First-principles data

## diamond cubic Si (Fd-3m), S on Si's site next to Se on Si's site, charge +1, spin 1/2, about C3v symmetry, nucleus: Si with 4 Si at 2.35 to 2.37 Å, 3.79 Å from the atom with the most spin, mean of 6 alike
DD-PBE0 on HSE06 geometries results
remark: probably depends on the cell's size; sensitive to the k-mesh; the isotropic part lacks core polarization
²⁹Si Fermi contact term: -12.9 MHz
²⁹Si anisotropic HFCC A_aniso (A∥ = A_iso + 2A_aniso): -0.55 MHz